{"compound": "monoclinic Sn4SSeTe2", "space_group": "#6", "method": "rev-vdW-DF2", "remark": "doubtful: the gap is so narrow that the bands may be inverted", "electron band mass [m_e]": 0.10}
{"compound": "rhombohedral yttrium scandium oxide (YSc3O6)", "space_group": "#146", "system": "+2.4% uniaxial strain along [0001], other dimensions held", "method": "PBEsol", "electron band mass [m_e]": 1.54}
{"compound": "hexagonal ordered AlSe0.5S0.5", "space_group": "#187", "system": "+1.5% biaxial strain in the (0001) plane", "method": "PBEsol+D3(BJ)", "electron band mass [m_e]": 0.67}
{"compound": "trigonal Mg4SnSiO8", "space_group": "#156", "system": "+0.5% uniaxial strain along [0001]", "method": "PBEsol", "electron band mass [m_e]": 0.41}
{"compound": "tetragonal lead aluminum titanium oxide (PbAl2TiO6)", "space_group": "#121", "method": "PBE", "electron band mass [m_e]": 1.53}
{"compound": "rocksalt AlN", "system": "at 3 GPa", "method": "PW91", "electron band mass [m_e]": 0.39}
{"compound": "tetragonal barium hafnium sulfide (BaHfS3)", "space_group": "#140", "method": "PBEsol", "electron band mass [m_e]": 0.32}
{"compound": "rhombohedral ordered AlP0.4As0.6", "space_group": "#160", "system": "+0.5% biaxial strain in the (0001) plane", "method": "r2SCAN", "electron band mass [m_e]": 0.33}
{"compound": "CdHgBe2Te4", "space_group": "P3m1", "method": "optB88-vdW", "electron band mass [m_e]": 0.09}
{"compound": "Ca2WMoO8", "space_group": "C2", "method": "PBE", "remark": "doubtful", "electron band mass [m_e]": 4.23}
{"compound": "ordered WS0.5Se1.5", "system": "ultrathin sheet", "method": "GFN1-xTB (tight binding)", "electron band mass [m_e]": 0.46}
{"compound": "rhombohedral magnesium zinc sulfide (Mg6ZnS7)", "space_group": "#166", "system": "-1% uniaxial strain along [0001]", "method": "r²SCAN+D3(BJ)", "remark": "doubtful: the result may have an error that comes from the set-up or the analysis", "electron band mass [m_e]": 0.43}
{"compound": "monoclinic beryllium zinc cadmium oxide (Be2ZnCdO4)", "space_group": "#6", "system": "-1.5% uniaxial strain along [100], other dimensions held", "method": "PBEsol", "electron band mass [m_e]": 0.32}
{"compound": "rhombohedral Li2ZrSeO6", "space_group": "#146", "method": "PBEsol", "electron band mass [m_e]": 0.86}
{"compound": "Na2TaNbO6", "space_group": "R3", "method": "LDA", "electron band mass [m_e]": 0.62}
{"compound": "monoclinic barium lanthanum bismuth chloride (BaLaBiCl8)", "space_group": "#5", "system": "+2% uniaxial strain along [010]", "method": "vdW-DF-C09", "remark": "doubtful", "electron band mass [m_e]": 1.14}